Computed values

At the optB88-vdW//rev-vdW-DF2 level, the reaction MoCp2Cl* + Al(CH3)3Cl* → Mo(CH3)Cp2Cl* + Al(CH3)2Cl* on Mo(110) (remark: the same calculation in rev-vdW-DF2 missed its lab check; a pose with a barely broken bond is lower; close to its periodic image, so may depend on the cell's size; the barrier may be far too high, as the path may not begin at the reactant's lowest pose; only an estimate, as no saddle converged) shows an activation energy relative to the separately adsorbed reactants of 2.13 eV. At the rev-vdW-DF2 level, the surface reaction AlH(CH3)2Cl* + Ti(CH3)Cl2* ⟶ Ti(CH3)2Cl2* + AlH(CH3)Cl* on the Al-terminated Al3Ti(110) slab (remark: this method missed its lab check) shows an activation energy relative to the separately adsorbed reactants of 0.52 eV. According to optB88-vdW//rev-vdW-DF2, the surface reaction SiCl* + H* → HCl* + Si* on the Rh(111) surface (remark: the same calculation in rev-vdW-DF2 missed its lab check; only an estimate, as no saddle converged) has an activation energy relative to the separately adsorbed reactants of 1.58 eV. At the RPBE//rev-vdW-DF2 level, the reaction SiH4* + I* → SiH3* + HI* on Si-terminated ZrSi2(021) (axes c < a < b) shows an activation energy relative to the separately adsorbed reactants of 1.70 eV. According to rev-vdW-DF2, the reaction CH3C(C)CC(CH)CH2* + O* → CH2C(C)CC(CH)CH2* + OH* on Ru(10-15) (remark: this method missed its lab check) has an activation energy relative to the separately adsorbed reactants of 1.11 eV. At the RPBE//rev-vdW-DF2 level, the surface reaction Al(CH3)2* + TiBr4* → Al(CH3)2Br* + TiBr3* on the Al-terminated γ-TiAl(110) surface (remark: may include the slab's own magnetism; a lower minimum lies just before the saddle) shows an activation energy relative to the separately adsorbed reactants of 0.12 eV. At the optB88-vdW//rev-vdW-DF2 level, the reaction MoO2Cl2* + H* → MoO2Cl* + HCl* on Mo/Si-terminated tetragonal MoSi2(110) (remark: the same calculation in rev-vdW-DF2 missed its lab check; probably too high; only an estimate, as no saddle converged) shows an activation energy relative to the separately adsorbed reactants of 1.72 eV. According to rev-vdW-DF2, the surface reaction NiCl2* + SiH3* ⟶ NiCl* + SiH3Cl* on the Si-terminated NiSi2(111) slab (remark: this method missed its lab check; the saddle is only one stage's, and another may be higher; DFT didn't follow the whole path) has an activation energy relative to the separately adsorbed reactants of 0.80 eV. At the r²SCAN+rVV10//rev-vdW-DF2 level, the reaction Ni(Me-amd)* + H* → Ni* + HMe-amd* on Ni/Si-terminated NiSi(111) (HMe-amd: N,N'-dimethylacetamidine, Me-amd: N,N'-dimethylacetamidinate) (remark: the same calculation in rev-vdW-DF2 missed its lab check; the saddle is only one stage's, and another may be higher; DFT didn't follow the whole path) shows an activation energy relative to the separately adsorbed reactants of 1.58 eV. According to RPBE//rev-vdW-DF2, the reaction 2 NH2* → NH3* + NH* on N-terminated ε-TaN(10-11) has an activation energy relative to the separately adsorbed reactants of 1.37 eV. According to RPBE//rev-vdW-DF2, the reaction Ir(EtCp)* + O* → Ir(cyclo[C(CHCH3)CHCHCHCH])* + OH* on Ir(211) has an activation energy relative to the separately adsorbed reactants of 1.07 eV. According to rev-vdW-DF2, the surface reaction CHCHCHCHCO* + O* ⟶ CCHCHCHCO* + OH* on the Co(0001) slab (remark: this method missed its lab check) has an activation energy relative to the separately adsorbed reactants of 1.17 eV.